Simulation summary

Q: What does r2SCAN meta-GGA give for Ba2NiIrO6 in Fm-3m?
A: The volume magnetization μ0M is 0.45 T.

Q: What does r2SCAN meta-GGA give for Rb3CrS4 in Ccc2?
A: The volume magnetization μ0M is 0.00 T and the energetic preference for ferromagnetism over the lowest-lying alternative ordering is -0.4 meV per magnetic atom.